{"formula": "CoNbSe4", "sg": "P-6m2", "case": "-1.5% equibiaxial strain in (0001)", "xc": "DFT-r2SCAN", "near-Fermi-level density of states (DOS, window half-width ≈ 0.2 eV) [states/eV per atom]": 0.692}
{"formula": "HfPdSi4", "sg": "Amm2", "case": "under 4 GPa", "xc": "DFT-PBEsol", "near-Fermi-level density of states (DOS, window half-width ≈ 0.2 eV) [states/eV per atom]": 0.490}
{"formula": "beta-TaRu", "xc": "DFT-PBEsol", "near-Fermi-level density of states (DOS, window half-width ≈ 0.2 eV) [states/eV per atom]": 1.484}
{"formula": "L12 Ni3Mn", "xc": "DFT-PBE", "near-Fermi-level density of states (DOS, window half-width ≈ 0.2 eV) [states/eV per atom]": 1.060, "spin polarization near the Fermi level [%]": 10.83, "largest atomic spin magnetic moment [μB]": 3.032, "measured": "ordered moment = 3.18 μB (powder, for Mn, ordered, W = 0.905, neutron diffraction)"}
{"formula": "GaAs", "sg": "P63/mmc", "xc": "DFT-PBE", "near-Fermi-level density of states (DOS, window half-width ≈ 0.2 eV) [states/eV per atom]": 0.445, "mean Fermi speed [10⁵ m/s]": 8.481, "energy difference ΔE with respect to the wurtzite phase [meV atom⁻¹]": 323.4}
{"formula": "HfWN2", "sg": "Imm2", "xc": "DFT-PBEsol", "near-Fermi-level density of states (DOS, window half-width ≈ 0.2 eV) [states/eV per atom]": 0.271}
{"formula": "SiC", "sg": "P63/mmc", "case": "-1% [11-20] uniaxial strain", "xc": "PW91", "near-Fermi-level density of states (DOS, window half-width ≈ 0.2 eV) [states/eV per atom]": 0.115}
{"formula": "AuIn2Sn2", "sg": "Aea2", "case": "biaxially strained by +4.5% in the (001) plane, cell otherwise fixed", "xc": "RPBE", "remark": "doubtful", "near-Fermi-level density of states (DOS, window half-width ≈ 0.2 eV) [states/eV per atom]": 0.485}
{"formula": "hexagonal NbB2", "xc": "DFT-PBE", "near-Fermi-level density of states (DOS, window half-width ≈ 0.2 eV) [states/eV per atom]": 0.345, "mean Fermi speed [10⁵ m/s]": 8.115, "polarization-averaged intraband plasma energy [eV]": 8.405, "ab-plane unscreened plasma frequency [eV]": 8.295, "c-axis Drude plasma frequency [eV]": 8.620, "direction-averaged ρλ [10⁻¹⁶ Ω m²]": 6.046}
{"formula": "ordered Mg0.5Cd0.5", "sg": "P3m1", "case": "biaxially strained by +4.5% in the (0001) plane, cell otherwise fixed", "xc": "PBE+SOC", "remark": "doubtful: the k-mesh, or the interpolation on it, may be too coarse", "near-Fermi-level density of states (DOS, window half-width ≈ 0.2 eV) [states/eV per atom]": 0.436}
{"formula": "CdSnSeTe", "sg": "Pmm2", "xc": "DFT (LDA)", "near-Fermi-level density of states (DOS, window half-width ≈ 0.2 eV) [states/eV per atom]": 0.144, "shear modulus (VRH average) [GPa]": 20.97, "aggregate Young's modulus Y (VRH) [GPa]": 54.05}
{"formula": "OsAgS3", "sg": "R3c", "xc": "DFT-PBE", "near-Fermi-level density of states (DOS, window half-width ≈ 0.2 eV) [states/eV per atom]": 0.697}
{"formula": "Zn4P2S", "sg": "P4/mmm", "xc": "DFT-PBEsol", "remark": "doubtful", "near-Fermi-level density of states (DOS, window half-width ≈ 0.2 eV) [states/eV per atom]": 0.289}
{"formula": "Ni2AgCu3", "sg": "Pm", "xc": "DFT-PBEsol", "near-Fermi-level density of states (DOS, window half-width ≈ 0.2 eV) [states/eV per atom]": 0.622}
{"formula": "Ga4NPSb2", "sg": "R3m", "case": "at 1 GPa", "xc": "DFT-PBEsol", "near-Fermi-level density of states (DOS, window half-width ≈ 0.2 eV) [states/eV per atom]": 0.154}
{"formula": "PtNiS2", "sg": "Pmmm", "xc": "DFT-PBE", "near-Fermi-level density of states (DOS, window half-width ≈ 0.2 eV) [states/eV per atom]": 0.157}
{"formula": "La2NiLiSb4", "sg": "P-4m2", "case": "+1% biaxial strain in the (100) plane", "xc": "DFT-PBE", "near-Fermi-level density of states (DOS, window half-width ≈ 0.2 eV) [states/eV per atom]": 0.434, "elastic strain energy [meV atom⁻¹]": 1.777, "⟨σ∥⟩ (tension positive) [GPa]": 1.097}
{"formula": "Au2AlSn", "sg": "P-6m2", "case": "[0001] axis strained by -2.25%, remaining dimensions unchanged", "xc": "WC", "near-Fermi-level density of states (DOS, window half-width ≈ 0.2 eV) [states/eV per atom]": 0.284, "mean Fermi speed [10⁵ m/s]": 10.83}
{"formula": "Pt2Ge", "sg": "P63/mmc", "xc": "DFT-PBE", "remark": "doubtful: the k-mesh, or the interpolation on it, may be too coarse", "near-Fermi-level density of states (DOS, window half-width ≈ 0.2 eV) [states/eV per atom]": 0.575}
{"formula": "BaCu3O4", "sg": "Cmmm", "xc": "PBEsol+SOC", "near-Fermi-level density of states (DOS, window half-width ≈ 0.2 eV) [states/eV per atom]": 0.373}
{"formula": "B2 CoGa", "case": "-1.2% [110] uniaxial strain", "xc": "WC", "near-Fermi-level density of states (DOS, window half-width ≈ 0.2 eV) [states/eV per atom]": 0.619, "mean Fermi speed [10⁵ m/s]": 2.723}
{"formula": "NiZnSn2", "sg": "P-3m1", "case": "-1.5% equibiaxial strain in (11-20)", "xc": "PW91", "near-Fermi-level density of states (DOS, window half-width ≈ 0.2 eV) [states/eV per atom]": 0.376, "mean Fermi speed [10⁵ m/s]": 9.059}
{"formula": "Ta2ZnSn", "sg": "Pmmm", "case": "+1.6% biaxial strain in the (001) plane, other dimensions held", "xc": "DFT-PBE", "near-Fermi-level density of states (DOS, window half-width ≈ 0.2 eV) [states/eV per atom]": 0.552, "elastic strain energy [meV atom⁻¹]": 9.640, "⟨σ∥⟩ (tension positive) [GPa]": 5.235}
{"formula": "HfSiCSn", "sg": "Pmm2", "case": "same cell size and shape as GeSiCSn", "xc": "MS2", "near-Fermi-level density of states (DOS, window half-width ≈ 0.2 eV) [states/eV per atom]": 0.752, "mean Fermi speed [10⁵ m/s]": 3.153}